Simulation summary

| Crystal | Method | Distance between the newly bonded W and C atoms in the first product [Å] | MBO of the newly formed W–C bond in product 1 | Charge on W in the first product from Hirshfeld population analysis [e] | Length of the newly formed Al–Cl bond in the second product [Å] | Mayer bond index for the Al-Cl bond formed in the second product | q(Al) (Hirshfeld, second product) [e] |
|---|---|---|---|---|---|---|---|
| the gas-phase ligand exchange WO2Cl2 + Al(C2H5)3 → WO2(C2H5)Cl + Al(C2H5)2Cl | ωB97X-D3(BJ) | 2.10 | 1.02 | 0.78 | 2.11 | 1.14 | 0.56 |